Relaxed structures from a DFT study of Si at the Σ11 (332)[1-10] symmetric tilt grain boundary in fcc Al

They can include metastable forms and reference structures, such as a clean host or a free molecule. Learned potentials proposed many of the starting structures, and made any amorphous part.

A bicrystal and its third vector (Al203Si), relaxed in r2SCAN:
204
Lattice="8.4739 0 0.0001 0 13.2488 -0.01 0.0005 -0.0223 29.8526" pbc="T T T"
Al 0.731 9.89 0.599
Al 3.555 9.89 0.599
Al 6.38 9.891 0.599
Al 2.143 12.317 0.637
Al 4.967 12.318 0.633
Al 7.794 12.318 0.633
Al 0.731 1.39 1.307
Al 3.556 1.39 1.307
Al 6.38 1.39 1.307
Al 2.143 3.888 1.698
Al 4.968 3.889 1.699
Al 7.793 3.889 1.699
Al 0.731 6.34 1.87
Al 3.555 6.34 1.87
Al 6.38 6.339 1.874
Al 2.143 8.665 2.593
Al 4.968 8.665 2.594
Al 7.792 8.665 2.594
Al 0.731 11.164 2.99
Al 3.556 11.164 2.99
Al 6.38 11.165 2.99
Al 2.143 0.267 3.43
Al 4.967 0.267 3.43
Al 7.793 0.267 3.43
Al 0.731 2.693 3.838
Al 3.555 2.693 3.838
Al 6.38 2.693 3.838
Al 2.143 5.124 4.191
Al 4.968 5.124 4.192
Al 7.792 5.124 4.192
Al 0.731 7.479 4.683
Al 3.556 7.479 4.683
Al 6.38 7.478 4.682
Al 2.143 9.919 5.114
Al 4.967 9.918 5.114
Al 7.793 9.918 5.114
Al 0.731 12.322 5.585
Al 3.555 12.322 5.585
Al 6.38 12.323 5.588
Al 2.143 1.49 5.98
Al 4.969 1.49 5.98
Al 7.792 1.49 5.98
Al 0.731 3.902 6.382
Al 3.555 3.902 6.382
Al 6.38 3.902 6.382
Al 2.143 6.297 6.815
Al 4.968 6.295 6.815
Al 7.792 6.295 6.815
Al 0.731 8.716 7.238
Al 3.555 8.716 7.238
Al 6.38 8.714 7.236
Al 2.143 11.114 7.709
Al 4.967 11.114 7.709
Al 7.793 11.114 7.709
Al 0.731 0.284 8.125
Al 3.555 0.284 8.125
Al 6.38 0.282 8.13
Al 2.143 2.681 8.551
Al 4.968 2.679 8.551
Al 7.792 2.679 8.551
Al 0.731 5.092 8.96
Al 3.555 5.092 8.96
Al 6.38 5.091 8.958
Al 2.143 7.507 9.358
Al 4.968 7.506 9.358
Al 7.793 7.506 9.358
Al 0.733 9.914 9.835
Al 3.553 9.914 9.835
Al 6.38 9.913 9.831
Al 2.143 12.344 10.262
Al 4.964 12.347 10.266
Al 7.796 12.347 10.267
Al 0.731 1.459 10.735
Al 3.555 1.459 10.735
Al 6.38 1.457 10.741
Al 2.143 3.89 11.096
Al 4.968 3.89 11.096
Al 7.792 3.89 11.096
Al 0.733 6.31 11.516
Al 3.553 6.31 11.516
Al 6.38 6.308 11.515
Al 4.967 8.661 11.944
Al 7.793 8.661 11.944
Al 2.143 8.668 11.952
Al 0.745 11.156 12.371
Al 3.541 11.156 12.371
Al 6.38 11.157 12.353
Al 4.967 0.237 13.048
Al 7.793 0.237 13.049
Al 2.143 0.255 13.036
Al 0.729 2.688 13.227
Al 3.557 2.688 13.227
Al 6.38 2.69 13.228
Al 2.143 5.191 13.645
Al 4.967 5.183 13.642
Al 7.793 5.183 13.642
Al 0.737 7.518 14.285
Al 3.549 7.518 14.285
Al 6.38 7.501 14.293
Si 2.143 9.901 14.279
Al 4.957 9.922 14.332
Al 7.803 9.923 14.332
Al 2.143 3.274 15.521
Al 4.968 3.273 15.524
Al 7.792 3.273 15.524
Al 0.733 0.838 15.554
Al 3.553 0.838 15.553
Al 6.38 0.846 15.552
Al 2.143 11.725 16.133
Al 4.971 11.772 16.236
Al 7.789 11.772 16.236
Al 0.743 9.269 16.599
Al 3.543 9.269 16.599
Al 6.38 9.265 16.621
Al 2.143 6.816 16.771
Al 4.966 6.815 16.78
Al 7.794 6.816 16.78
Al 0.732 4.499 17.513
Al 3.554 4.499 17.513
Al 6.38 4.495 17.516
Al 2.143 1.993 17.905
Al 4.966 1.989 17.907
Al 7.794 1.989 17.907
Al 0.743 12.882 18.329
Al 3.544 12.882 18.329
Al 6.38 12.891 18.35
Al 2.143 10.465 18.721
Al 4.965 10.459 18.751
Al 7.795 10.459 18.751
Al 0.732 8.033 19.1
Al 3.554 8.033 19.1
Al 6.38 8.028 19.107
Al 2.143 5.677 19.6
Al 4.967 5.678 19.599
Al 7.794 5.678 19.599
Al 0.731 3.235 20.029
Al 3.556 3.235 20.029
Al 6.38 3.235 20.029
Al 2.144 0.828 20.497
Al 4.965 0.827 20.495
Al 7.796 0.827 20.495
Al 0.734 11.661 20.887
Al 3.553 11.661 20.887
Al 6.381 11.662 20.888
Al 2.144 9.257 21.288
Al 4.965 9.254 21.294
Al 7.796 9.254 21.294
Al 0.732 6.864 21.73
Al 3.555 6.864 21.73
Al 6.381 6.862 21.73
Al 2.144 4.442 22.149
Al 4.968 4.441 22.149
Al 7.793 4.441 22.149
Al 0.731 2.039 22.618
Al 3.556 2.039 22.618
Al 6.381 2.038 22.619
Al 2.144 12.869 23.037
Al 4.967 12.869 23.035
Al 7.794 12.869 23.035
Al 0.732 10.477 23.465
Al 3.556 10.477 23.465
Al 6.381 10.477 23.465
Al 2.144 8.071 23.87
Al 4.967 8.069 23.873
Al 7.794 8.069 23.873
Al 0.731 5.653 24.269
Al 3.556 5.653 24.269
Al 6.381 5.651 24.269
Al 2.144 3.246 24.741
Al 4.969 3.246 24.74
Al 7.792 3.246 24.74
Al 0.731 0.805 25.171
Al 3.557 0.805 25.171
Al 6.381 0.806 25.17
Al 2.144 11.699 25.659
Al 4.968 11.699 25.659
Al 7.794 11.699 25.659
Al 0.732 9.271 26.013
Al 3.556 9.271 26.013
Al 6.381 9.272 26.014
Al 2.144 6.846 26.423
Al 4.969 6.846 26.424
Al 7.793 6.846 26.424
Al 0.731 4.494 26.864
Al 3.556 4.494 26.864
Al 6.381 4.493 26.864
Al 2.144 1.994 27.259
Al 4.969 1.993 27.26
Al 7.793 1.993 27.26
Al 0.732 12.918 27.981
Al 3.557 12.918 27.981
Al 6.381 12.917 27.978
Al 2.144 10.468 28.153
Al 4.968 10.467 28.153
Al 7.794 10.467 28.153
Al 0.732 7.969 28.546
Al 3.556 7.969 28.546
Al 6.381 7.968 28.545
Al 2.144 5.647 29.218
Al 4.969 5.645 29.219
Al 7.793 5.645 29.219
Al 0.731 3.22 29.253
Al 3.557 3.22 29.253
Al 6.381 3.217 29.254
